First-principles data

interstitial Ga near the interface of amorphous SiO₂ on amorphous InGaZnO₄ (model 2), 0.9 Å inward from interface 2 in amorphous InGaZnO₄, bonded to 5 O at q = +3 and to 3 O + 1 Si at q = +1 / hybrid DFT (HSE06) (remark: one site in one model; includes a wider rearrangement of the stack; not converged with the cell's size; an unsure charge correction; its depth differs with its charge; this method missed its lab check) / effective correlation energy U_eff at charge state +2: -3.72 eV
gaseous GeCl3(Me-amd), name: trichloro(N,N'-dimethylacetamidinato)germane / binary-encounter-Bethe (BEB) theory on G0W0 levels//ωB97X-D3(BJ) (remark: not checked against measurements) / incident electron energy at maximum ionization cross section: 71 eV
reaction MoHCp2* → MoCp2* + H* on Si-terminated Mo5Si3(110) / harmonic transition-state theory on RPBE//rev-vdW-DF2 / log10 of the forward rate constant in s⁻¹ at 200 °C: 7.4 / log10 of the forward rate constant in s⁻¹ at 300 °C: 8.4 / log10 of the forward rate constant in s⁻¹ at 400 °C: 9.1 / log10 of the reverse rate constant in s⁻¹ at 300 °C, per site at unit coverages: 3.5
4H-carborundum (P6₃mc), Mg_Si–Si_C, cubic-like C and Si lattice sites, q = +1: m_tot = 1 μ_B, q = 0: m_tot = 0 μ_B, metastable geometry used for q = +1 / HSE06 + one-dimensional multiphonon theory (remark: one charge is never the lowest (negative U); from an extrapolated curve; depends on where the coupling is taken; such values missed their lab check badly, and real capture can be far faster) / hole-capture cross section of the 0 charge state at 300 K, direct multiphonon process: 2.6e-14 cm² / hole-capture cross section of the 0 charge state at 150 K, direct multiphonon process: 3.2e-14 cm² / hole-capture cross section of the 0 charge state at 450 K, direct multiphonon process: 2.3e-14 cm² / Cp (300 K, direct multiphonon capture, defect charge q = 0 before capture): 2.4e-07 cm³/s / Ea of the hole-capture cross-section σp(T) around 300 K (initial charge state q = 0): -0.01 eV
amorphous In-Ga-Zn oxide (In:Ga:Zn = 3:2:1), O atom (bonded to 4 In; 3.20 Å from the defect) at an O vacancy holding two H (charge +2; as one H on metal and a hydroxyl; the missing O was bonded to 2 In and 1 Ga; nearest metals In at 2.0 Å, In at 2.1 Å, Ga at 2.8 Å, Ga at 3.0 Å and Ga at 3.4 Å) / DFT (r2SCAN) (remark: not checked against measurements; a learned potential made the glass; without the cell's charged background, about 0.2 eV higher per unit of positive charge; with the core hole its sign may differ) / O 1s BE shift (initial state only) vs. mean O BE of the defect-free film: 0.10 eV / defect-induced initial-state shift in the O 1s binding energy of the same atom: 0.11 eV
a 5-atom Mg cluster on bare Ge(100), with buckled dimers (p(2×2)), lowest form found, unreacted with the surface / rev-vdW-DF2 (remark: the same calculation in r2SCAN+rVV10 missed its lab check; an atom lies within the surface; may include a change of the surface itself; a larger cell may hold a lower, longer shape; the flat form isn't level) / E_(N−1) + E1 − EN (adsorbed clusters and isolated adatom): 0.35 eV
ordered In₀.₅Al₀.₅P (P-4m2), Sb_Al / G0W0 from r2SCAN + r2SCAN relaxation energies (remark: not converged with the cell's size; not checked against measurements) / (2+/+) level relative to the valence band maximum: 0.97 eV / (+/0) level relative to the valence band maximum: 1.34 eV / (0/-) level relative to the valence band maximum: 2.25 eV
uncovered (110) face of copper, surface Cu atom (bonded to 7 Cu, and to Cl of the adsorbate; 0.1 Å above the adsorbate-free surface's top heavy atom; one of 2 alike) beside the adsorbed product of the step SiH2Cl2 → SiH2Cl* + Cl*, adsorbate coverage of 0.93 per nm² / RPBE ΔSCF on r2SCAN+rVV10 geometries (remark: its lab check passed, but had no case like this; the product may have lower forms) / EB(Cu 2p3/2) (EF = 0, calibrated to one experimental line): 932.39 eV / XPS chemical shift of Cu 2p3/2 from the substrate component: -0.42 eV
MgO (Fm-3m), Ga on Mg's site next to Li on Mg's site, charge -1, spin 1/2, about C2v symmetry, nucleus: Mg with 6 O at 2.02 to 2.11 Å, 4.36 Å from the atom with the most spin, mean of 2 alike / hybrid DFT (HSE06) (remark: this charge is never the stable one; the isotropic part lacks core polarization) / ²⁵Mg isotropic hyperfine coupling constant: -7.62 MHz / axial component b of the ²⁵Mg hyperfine tensor (A∥ = A_iso + 2b): -0.34 MHz
ordered GeSe₀.₂₅S₀.₇₅ (P-1), Crᵢ, ordered alloy / hybrid DFT (HSE06) / d_min(Cr–S), q = +3: 2.36 Å / d_min(Cr–S), q = +2: 2.37 Å / d_min(Cr–S), q = +1: 2.40 Å / d_min(Cr–S), q = 0: 2.28 Å
HfSiO₄ (hafnium orthosilicate) (I4₁/amd), Ti_Hf–Va_O, charge -2, spin 1, about Cs symmetry, nucleus: O with 1 Si at 1.58 Å and 1 Hf at 1.99 Å, 2.89 Å from the atom with the most spin / r2SCAN on HSE06 geometries / e²qQ/h for ¹⁷O: -3.43 MHz / ∫(ρ↑ − ρ↓) dV over the atom's Voronoi cell: 0.013 electrons
GaN (gallium(III) nitride), B_Ga–Fᵢ, charge 0, spin 1/2, about Cs symmetry, nucleus: Ga with 4 N at 1.90 to 1.94 Å, 1.9 Å from the atom with the most spin, mean of 2 alike / PBEsol on HSE06 geometries (remark: the isotropic part lacks core polarization) / A_iso(⁶⁹Ga): -46.6 MHz / axial hyperfine coupling constant b of ⁶⁹Ga (with A∥ = a + 2b): 0.78 MHz
zinc-blende GaAs (F-43m), C on As's site next to a vacancy of As, charge -1, spin 1/2, about C1 symmetry, nucleus: As with 4 Ga at 2.44 to 2.51 Å, 2.48 Å from the atom with the most spin / hybrid DFT (HSE06) (remark: this charge is never the stable one; the isotropic part lacks core polarization; in a test radical the isotropic part was over 25% off the all-electron value) / smallest-magnitude principal value of the ⁷⁵As hyperfine tensor: 101 MHz / ⁷⁵As hyperfine principal component A2 (ordered by magnitude): 106 MHz / arsenic-75 hyperfine tensor eigenvalue with the largest absolute value: 158 MHz
InAl3P4 (P-43m), interstitial B, an ordered alloy / DD-RSH-CAM (remark: a lower state may be missing; a charge may not be stable; this method missed its lab check) / (+/0) level relative to the valence band maximum: 1.82 eV / (+/0) level's depth below the conduction band minimum: 0.73 eV / (0/-) level relative to the valence band maximum: 2.00 eV / (0/-) level's depth below the conduction band minimum: 0.55 eV
InGaZnO4 (P2/m), W on Ga's site, Ga and Zn ordered in rows, charge +2, spin 1/2, about Cs symmetry, nucleus: Zn with 4 O at 1.92 to 2.06 Å, 3.3 Å from the atom with the most spin, mean of 2 alike / DD-PBE0 on HSE06 geometries (remark: sensitive to the k-mesh; the isotropic part lacks core polarization) / isotropic part of the zinc-67 hyperfine coupling: 1.31 MHz / b(⁶⁷Zn) (hyperfine convention A∥ = a + 2b): 0.11 MHz
amorphous In-Zn-O with In:Zn = 5:1, O atom (neighbours Zn at 1.93 Å (which has 4 O), In at 2.07 Å (6 O), In at 2.10 Å (5 O)), undefected host, quenched structure no. 6 / r2SCAN ΔSCF (remark: not checked against measurements; a learned potential made the glass) / ΔEB(O 1s) with respect to the pristine-film O average: -0.22 eV
YCoGe₂ (Cmcm), J ∥ [10-1] on (111), single crystal, Fuchs-Sondheimer-type diffuse surfaces with p = 0 / r2SCAN + a Boltzmann size-effect model (remark: not checked against measurements; its bulk resistivity comes from a calculation that missed its lab check) / line resistivity at 295 K (5 nm CD, aspect ratio 1): 32.1 μΩ-cm / line resistivity at 295 K (10 nm CD, aspect ratio 1): 23.6 μΩ-cm / line resistivity at 295 K (20 nm CD, aspect ratio 1): 19.4 μΩ-cm
wurtzite-phase AlN in which 12.5% of the cations are replaced by magnesium and 12.5% by zirconium, with the substituents filling entire cation columns along the polar axis, stress-free conditions, Al₃₆Mg₆Zr₆N₄₈ computational cell, 48 formula units reversing polarization by the lowest-barrier unconstrained path located / HSE06 on r2SCAN+rVV10 geometries (remark: not checked against measurements) / transition-state energy for polarization switching, relative to the initial polar state: 68.7 meV per formula unit
amorphous Ga-Zn-O with Ga:Zn = 1:2, O atom (bonded to 1 Ga and 2 Zn at 1.81 to 1.94 Å), undefected host, quenched structure no. 3 / HSE06 on r2SCAN geometries (remark: such values missed their lab check; a learned potential made the glass) / ¹⁷O quadrupole coupling C_Q (eQV_zz/h): 4.79 MHz
NH₂/NH-terminated β-Si₃N₄(0001) (6.0 NH₂ nm⁻², 6.0 NH nm⁻²), band of the C-C stretch of CH3 bonded to C (mixed with the antisymmetric Si-N stretch of NH bonded to two Si; the higher in wavenumber of 2 such; one mode per cell) at the reacting site after the step Ru(dmbd)(CO)3 → Ru(dmbd)(CO)2* + CO (dmbd = 2,3-dimethylbutadiene), 1.5 nm² supercell / DFT (PBEsol) (remark: the product may have lower forms) / mean length of the bonds involved in the stretch: 1.496 Å
O vacancy near the o-HfO₂(100)/a-Al₂O₃ interface, 0.0 Å into the amorphous Al2O3 from interface 1, total charge +1, reaction: H in the O vacancy → the vacancy + H on a nearby anion / DFT (r2SCAN) (remark: one path at one site in one model; not checked against measurements) / Ea,fwd: 2.70 eV
monoclinic HfO2 (P21/c), Sc on Hf's site next to Si on Hf's site, charge -2, spin 1/2, about C1 symmetry, nucleus: O with 1 Si at 1.68 Å and 2 Hf at 2.11 to 2.19 Å, 1.68 Å from the atom with the most spin / DD-PBE0 on HSE06 geometries / isotropic hyperfine parameter a for ¹⁷O: -65.6 MHz / ¹⁷O anisotropic HFCC A_aniso (A∥ = A_iso + 2A_aniso): -8.49 MHz / e²qQ/h for ¹⁷O: -3.24 MHz / ∫(ρ↑ − ρ↓) dV over the atom's Voronoi cell: 0.054 electrons
ZrSiO4 (I41/amd), N on O's site next to P on Si's site, charge 0, Cs symmetry, local vibrational mode: the 2nd highest of 2, in a phonon gap / HSE06 at r2SCAN's lattice (remark: its lab check passed, but had no case like this; may lie within the host's longitudinal optical band) / vibrational frequency in the harmonic approximation: 704 cm^-1
non-crystalline SiO₂ on top of a single MoS₂ monolayer, Mo atom (bonded to 5 S at 2.36 to 2.37 Å; 2.4 Å from the defect's centre; 2.9 Å into the monolayer MoS2 from the other interface) at an S vacancy (charge +1; spin moment 1 μB; 1.5 Å into the monolayer MoS2 from the interface) in a stack / PBEsol ΔSCF on HSE06+D3(BJ) geometries (remark: atoms' shifts narrowly missed their lab check; one small model of the interface; includes a wider rearrangement of the stack; atoms move off their sites) / initial-state part of the Mo 3d shift (relative to the mean line inside the monolayer MoS2 without the defect): 0.36 eV